Simulation summary

Compound & System & Functional & Remark & Transition level above valence band of β-Ga2O3 (+2/0) [eV] \\
\hline
an O vacancy near the interface of amorphous Al2O3 on β-Ga2O3(-201) & 6.0 Å into the β-Ga2O3 from interface 1, at a site bonded to 4 Ga & TASK & one site in one model; the same calculation in HSE06 missed its lab check & 2.47 \\